DFT results

Pd8AuAl (P4/m) by r2SCAN -> formation energy from the elements -0.30 eV/atom
Li3Tl3Cu2In2S10 (C2) by r2SCAN -> net magnetic moment μ 0.00 μ_B/atom
La7Gd9Si8O40 (P1) by r2SCAN+U ΔSCF, scaled to measurement -> first 4f-to-5d absorption energy E_abs of Ce(III) 3.61 eV, emission energy Eem of the 5d → 4f transition of Ce³⁺ 2.97 eV
(11-22) Ti3O surface (P312) by r2SCAN -> surface energy 2.14 J/m²
Sc2Zr3In10Pb5 (F222) by r2SCAN -> formation energy from the elements -0.22 eV/atom
GeSbAsTe5 (Pnma) by r2SCAN+rVV10 -> crystal density 5.72 g/cc, signed distance to the hull of all other phases (positive above) 80 meV per atom, E_coh 2.79 eV/atom, N(EF) 0.04 per eV per atom
CaV3O4 (Pmma) by r2SCAN+U -> V/N 10.9 Å^3/atom
Ga2Sb4O9 (P21) by r2SCAN+rVV10 -> crystal density 6.29 g/cc, signed distance to the hull of all other phases (positive above) 43 meV per atom, E_coh 4.46 eV/atom
CaMg3Ni2H8 (P21) by r2SCAN -> crystal density 2.78 g/cc, E_coh 2.89 eV/atom
Y5ZrAl3Si6 (Cmmm) by r2SCAN -> net magnetic moment μ 0.00 μ_B/atom
Ba2Gd5Sb5Te2 (I4/mmm) by r2SCAN -> formation energy from the elements -1.47 eV/atom
HfTiFe2 (P4/mmm), (111) surface, sites: 2 by the study of adsorption in the RPA (on RPBE's orbitals and structures) -> RPA energy of atop CO relative to its most stable non-atop site 0.39 eV
PaV2Si2C (P4/mmm), (101) surface by r2SCAN -> work function Φ 4.32 eV
Mn8Ir9Au5Al4 (P4/mmm) by r2SCAN -> largest atomic magnetic moment 3.93 μB, magnetisation μ0M 0.00 T, absolute value of the spin polarization at EF 0.00 %, FM stabilisation energy against the most favourable competing order -105 meV per magnetic atom
CsKC14Bi6 (P6) by r2SCAN+rVV10 -> formation energy from the elements -0.04 eV/atom
TlRh2O4 (Fd-3m) by r2SCAN -> incompressibility 153 GPa
(100) ZrPt8Be4 surface (I4/mmm) by r2SCAN -> surface energy 1.80 J/m²
Na2La2Ti2SiO10 (I4/mmm), face: (0 0 1) by r2SCAN -> {001} Wulff area fraction 52 %
Ta2Fe3AlSb (Pnma) by HSE06 -> calculated minimum direct band gap 1.40 eV, calculated band gap including spin-orbit coupling 1.31 eV
Zn24Se6S17 (I-4m2) by HSE06 -> calculated minimum direct band gap 2.62 eV
TlLaMo2O8 (I-4) by HSE06 -> calculated minimum direct band gap 3.52 eV, calculated band gap including spin-orbit coupling 3.32 eV, crystal density 5.91 g/cc, signed distance to the hull of all other phases (positive above) 38 meV per atom
(001) Li4Cu2SbAsS8 surface (P-4) by r2SCAN -> surface energy 0.53 J/m²
(112) VW4Ge2Si surface (I4/mcm) by PBEsol -> work function Φ 4.39 eV
LiLu2BiO6 (P21/c) by r2SCAN -> V/N 12.5 Å^3/atom